Calculated properties

Sr10N4SeS3 in P1, ε_biax = -2% in the (010) plane by MS0 -> mh* (harmonic average over directions) 1.963 m₀
SrTaNO2 in Pmc21, +1% axial strain in the [010] direction by r2SCAN meta-GGA (remark: doubtful) -> mh* (harmonic average over directions) 0.692 m₀
elpasolite cesium sodium scandium chloride, ε_biax = -2% in the (001) plane by rSCAN (remark: doubtful) -> mh* (harmonic average over directions) 1.593 m₀
C10H2I2O2S2 in C2/c by rVV10 -> mh* (harmonic average over directions) 1.723 m₀, arithmetic mean of the Voigt and Reuss shear moduli 5.16 GPa, isotropic Young's modulus in the Voigt–Reuss–Hill (VRH) scheme 13.78 GPa, VRH Poisson's ratio 0.334
IrAsF6 in R-3 by mBEEF -> mh* (harmonic average over directions) 2.845 m₀
Mg3Zn3Se5Te in P3m1 by GGA-PBEsol -> mh* (harmonic average over directions) 0.297 m₀, arithmetic mean of the Voigt and Reuss shear moduli 19.14 GPa, isotropic Young's modulus in the Voigt–Reuss–Hill (VRH) scheme 51.22 GPa, elastic modulus C11 84.62 GPa, elastic modulus C12 38.90 GPa
h-boron nitride in P63/mmc, +1.5% strain along the [1-100] axis, no transverse cell relaxation by rev-vdW-DF2 (remark: doubtful) -> mh* (harmonic average over directions) 0.972 m₀
Tl2SeCl4Br2 in I4/mmm, ε_biax = +3% in the (001) plane by r2SCAN meta-GGA (remark: doubtful: two programs disagree under PBEsol) -> mh* (harmonic average over directions) 1.653 m₀
InGaZnO4 (IGZO) in R3m by r2SCAN+D4 (remark: doubtful) -> mh* (harmonic average over directions) 1.203 m₀
NaAgI6 in P-1, ε_biax = -0.75% in the (001) plane by AM05 (remark: doubtful: it relaxed to a cell whose proportions differ from the given one's by over 8%) -> mh* (harmonic average over directions) 0.229 m₀, strain energy Es 0.210 meV atom⁻¹, average in-plane stress (tensile positive) -0.113 GPa
Bi2CuAgO4 in P-6m2, at the lattice parameters of Y2CuAgO4 by r2SCAN meta-GGA -> mh* (harmonic average over directions) 1.267 m₀
SnS2 in P21/c by r2SCAN meta-GGA -> mh* (harmonic average over directions) 0.786 m₀
Sr2BiAsO2Te3 in Cm by r2SCAN meta-GGA -> mh* (harmonic average over directions) 0.248 m₀
Cu4Cl2IBr in I-4 by r2SCAN meta-GGA -> mh* (harmonic average over directions) 0.777 m₀
SnBi2PbO6 in R3 by r2SCAN meta-GGA -> mh* (harmonic average over directions) 2.769 m₀
C2H6Zn in P21/c, at 8 GPa by DFT-LDA -> mh* (harmonic average over directions) 1.235 m₀
Ge2H6O2S in Cmcm, -2.25% strain along the [010] axis, no transverse cell relaxation by PBEsol+D3(BJ) -> mh* (harmonic average over directions) 1.397 m₀
CdSiP2 (cadmium silicon phosphide) in I-42d, -2.4% axial strain in the [110] direction by r2SCAN meta-GGA -> mh* (harmonic average over directions) 0.312 m₀, strain energy Es 4.255 meV atom⁻¹, applied uniaxial stress (σ > 0 for tension) -2.702 GPa [lab value: unstrained CdSiP2 (chalcopyrite, I-42d): hole mass = 0.7 m_e]
C3H6N8 in P-1, external pressure of 4 GPa by rVV10 (remark: doubtful) -> mh* (harmonic average over directions) 3.058 m₀
C3H12BN (trimethylamine borane) in R3m by r2SCAN+D3(BJ) (remark: doubtful) -> mh* (harmonic average over directions) 3.425 m₀
B4 magnesium selenide by r2SCAN meta-GGA -> mh* (harmonic average over directions) 0.641 m₀
CuCd2GaS4 in I-42m, -1.5% strain along the [001] axis, no transverse cell relaxation by r2SCAN meta-GGA -> mh* (harmonic average over directions) 0.707 m₀, strain energy Es 1.598 meV atom⁻¹, applied uniaxial stress (σ > 0 for tension) -1.480 GPa
PbCd2ZnSe4 in Cm by r2SCAN meta-GGA -> mh* (harmonic average over directions) 0.651 m₀, total energy minus that of the Pm configuration in which 62% of pairs are unlike -8.251 meV atom⁻¹
PbCdSSe in R-3m by AM05 -> mh* (harmonic average over directions) 0.418 m₀